Computed values

substitutional Cl at the O site in a-InGaZnO with In:Ga:Zn = 2:1:1, on a host O site, original nearest neighbours Zn (1.99 Å), Zn (2.02 Å), In (2.15 Å) and In (2.17 Å) / HSE06 (relaxed in HSE06) (remark: a learned potential made the glass; not checked against measurements; one site in one model) / reaction energy ΔE for V_O (charge 0) + ½Cl2 → filled site (charge +1) with EF at the conduction band minimum (negative if favourable) -2.00 eV / reaction energy ΔE for V_O (charge +2) + ½Cl2 → filled site (charge +1) with EF at the conduction band minimum (negative if favourable) -2.62 eV
substitutional Cl at the O site in a-InGaZnO with In:Ga:Zn = 1:2:1, where the host O atom was bonded to Ga at 1.84 and 1.93 Å, to In at 2.10 Å and to Zn at 2.30 Å / HISS (remark: a learned potential made the glass; not checked against measurements; one site in one model; includes a lasting rearrangement of the glass) / reaction energy ΔE for V_O (charge 0) + ½Cl2 → filled site (charge +1) with EF at the conduction band minimum (negative if favourable) -0.88 eV / reaction energy ΔE for V_O (charge +2) + ½Cl2 → filled site (charge +1) with EF at the conduction band minimum (negative if favourable) -2.37 eV
substitutional N at the O site in amorphous In2O3, at the oxygen site whose three bonds to indium measured 2.07, 2.08 and 2.14 Å before defect formation / DFT-HSE06 (remark: a learned potential made the glass; not checked against measurements, and a related check on crystals missed; one site in one model) / reaction energy ΔE for V_O (charge 0) + ½N2 → filled site (charge -1) with EF at the conduction band minimum (negative if favourable) 1.53 eV / reaction energy ΔE for V_O (charge +2) + ½N2 → filled site (charge -1) with EF at the conduction band minimum (negative if favourable) 2.61 eV
Cl_O in amorphous Ga-Zn oxide (Ga:Zn = 2:1), on a threefold-coordinated O site with Ga (1.82, 1.84 Å) and Zn (1.95 Å) neighbors in the pristine host / DFT-r2SCAN (remark: a learned potential made the glass; not checked against measurements; one site in one model; includes a lasting rearrangement of the glass) / reaction energy ΔE for V_O (charge 0) + ½Cl2 → filled site (charge +1) with EF at the conduction band minimum (negative if favourable) -1.29 eV / reaction energy ΔE for V_O (charge +2) + ½Cl2 → filled site (charge +1) with EF at the conduction band minimum (negative if favourable) -1.98 eV
Cl_O in amorphous In-Ga oxide (In:Ga = 1:2), at the oxygen site whose three bonds to gallium measured 1.87, 1.88 and 2.04 Å before defect formation / DFT-r2SCAN (remark: a learned potential made the glass; not checked against measurements; one site in one model) / reaction energy ΔE for V_O (charge 0) + ½Cl2 → filled site (charge +1) with EF at the conduction band minimum (negative if favourable) -2.36 eV / reaction energy ΔE for V_O (charge +2) + ½Cl2 → filled site (charge +1) with EF at the conduction band minimum (negative if favourable) -1.74 eV
low-density amorphous InGaZnO4 (4.75 g/cm³) with one O atom replaced by F, original local environment of the O site: 1 Ga at 1.88 Å, 1 Zn at 2.01 Å, 2 In at 2.26 and 2.45 Å / DFT-r2SCAN (remark: a learned potential made the glass; not checked against measurements; one site in one model) / reaction energy ΔE for V_O (charge 0) + ½F2 → filled site (charge +1) with EF at the conduction band minimum (negative if favourable) -4.86 eV / reaction energy ΔE for V_O (charge +2) + ½F2 → filled site (charge +1) with EF at the conduction band minimum (negative if favourable) -4.62 eV
substitutional F at the O site in amorphous Ga2O3, at the oxygen site whose three bonds to gallium measured 1.82, 1.84 and 1.89 Å before defect formation / DD-PBE0 (remark: a learned potential made the glass; not checked against measurements; one site in one model) / reaction energy ΔE for V_O (charge 0) + ½F2 → filled site (charge +1) with EF at the conduction band minimum (negative if favourable) -3.04 eV / reaction energy ΔE for V_O (charge +2) + ½F2 → filled site (charge +1) with EF at the conduction band minimum (negative if favourable) -5.33 eV
N on O's site in amorphous In-Ga-Zn oxide (In:Ga:Zn = 5:1:6), at an O site originally bonded to Zn at 2.02 Å, In at 2.14 Å, Zn at 2.24 Å, In at 2.36 Å / HISS (remark: a learned potential made the glass; not checked against measurements, and a related check on crystals missed; one site in one model) / reaction energy ΔE for V_O (charge 0) + ½N2 → filled site (charge -1) with EF at the conduction band minimum (negative if favourable) 0.82 eV / reaction energy ΔE for V_O (charge +2) + ½N2 → filled site (charge -1) with EF at the conduction band minimum (negative if favourable) 0.32 eV